Calculated properties

DFT (PBE) run on Si5C3Ge2 (space group Cm), neutral silicon-site vacancy (site 5 of 5), calculated in a cell of 30 atoms (remark: doubtful: the average over energy may be far from the value at the Fermi level itself, and can even change the other way) finished: N(E) within ~0.4 eV of E_F = 0.140 states/eV per atom
DFT (PBE) run on Nb3CN2 (space group P-6m2) finished: N(E) within ~0.4 eV of E_F = 0.399 states/eV per atom
DFT (PBEsol) run on CoAgAl2 (space group P4/mmm), neutral Al vacancy, 32-atom cell finished: N(E) within ~0.4 eV of E_F = 0.418 states/eV per atom, near-E_F spin polarization = 9.23 %, net spin magnetisation per cell = 2.761 Bohr magnetons, largest atomic spin magnetic moment = 0.390 Bohr magnetons
DFT (PBE) run on CsFeSe2 (space group Immm), neutral Se vacancy (2-fold site), 32-atom cell finished: N(E) within ~0.4 eV of E_F = 0.585 states/eV per atom, largest atomic spin magnetic moment = 3.041 Bohr magnetons
DFT-LDA run on TaNb3N4Br4 (space group P3m1) finished: N(E) within ~0.4 eV of E_F = 0.440 states/eV per atom, enthalpy of mixing ΔH_mix from the P3m1 end members NbNBr and TaNBr = -8.630 meV/atom
DFT (r2SCAN) run on Zr2NbMoC4 (space group P-1) finished: N(E) within ~0.4 eV of E_F = 0.342 states/eV per atom
DFT (PBEsol) run on Ti2AlN (space group P6_3/mmc), germanium incorporated on the aluminum sublattice, 1 out of 8 finished: N(E) within ~0.4 eV of E_F = 0.435 states/eV per atom
DFT (r2SCAN) run on BaSrRu2O6 (space group Amm2) finished: N(E) within ~0.4 eV of E_F = 0.294 states/eV per atom, near-E_F spin polarization = -57.51 %, largest atomic spin magnetic moment = 1.097 Bohr magnetons